2H-BaNiO3 (space group P63/mmc), (11-20) surface, 8.4 Å film; hybrid DFT (HSE06); theoretical bandgap: 2.77 eV
monoclinic GaAl2InP3As (space group Pm, monoclinic); hybrid DFT (HSE06); bulk elastic modulus: 79 GPa
rhombohedral HfTeH2 (space group R3m, rhombohedral); hybrid DFT (HSE06); theoretical largest Eg near the Fermi energy: 0.799 eV; theoretical HOMO-LUMO energy gap ΔEHL: 0.799 eV
monoclinic Al8Ni4Mg (space group C2/m, monoclinic), neutral point defect Ni_Al (14-fold site), supercell size: 26 atoms; DFT (PBEsol); density of electronic states g(E) within roughly 0.4 eV on either side of the Fermi level: 0.396 states/eV per atom